Simulation summary

[AM05] CsCu₂I₃ (Cmcm, #63): directionally averaged hole effective mass (harmonic mean) = 1.034 m₀
[PBEsol] ordered CdS₀.₈Se₀.₂ (R3m, #160), (101̄0) plane strained biaxially by -1.6% (remark: doubtful: the differences between the cells may be largely numerical noise or rounding): directionally averaged hole effective mass (harmonic mean) = 0.284 m₀
[LDA] ordered CuGa₀.₅Al₀.₅Te₂ (I4̄, #82): directionally averaged hole effective mass (harmonic mean) = 0.177 m₀
[PBEsol] ordered Hf₀.₅Ti₀.₅O₂ (I4₁md, #109), (001) plane strained biaxially by +0.75%: directionally averaged hole effective mass (harmonic mean) = 2.474 m₀, E(ε) − E(0) = 1.324 meV per atom, mean in-plane stress (negative in compression) = 2.762 GPa
[SCAN] ordered Ba₀.₅Sr₀.₅TiO₃ (Pmm2, #25), +2.4% strain along [001], no Poisson relaxation (remark: doubtful): directionally averaged hole effective mass (harmonic mean) = 1.249 m₀
[PBEsol] ordered Sc₀.₅In₀.₅N (Cmmm, #65) (remark: doubtful): directionally averaged hole effective mass (harmonic mean) = 0.542 m₀
[PBE+D3(BJ)] ordered BiScSe₁.₅Te₁.₅ (Cm, #8), P = 1.5 GPa (remark: doubtful: the gap is so narrow that the bands may be inverted): directionally averaged hole effective mass (harmonic mean) = 0.248 m₀
[revPBE] RbNaHI (P4mm, #99) (remark: doubtful): directionally averaged hole effective mass (harmonic mean) = 2.390 m₀
[PBE] KLaTi₂O₆ (P4/mmm, #123) (remark: doubtful): directionally averaged hole effective mass (harmonic mean) = 1.455 m₀
[PBEsol] H₄MnO₂Br₂ (C2/m, #12) (remark: not the ground state; doubtful): directionally averaged hole effective mass (harmonic mean) = 1.579 m₀
[LDA] Al5P3As2 (R3m): directionally averaged hole effective mass (harmonic mean) = 0.332 m₀
[RPBE] ordered Na₀.₅Li₀.₅NbO₃ (R3, #146), P = 3 GPa: directionally averaged hole effective mass (harmonic mean) = 2.734 m₀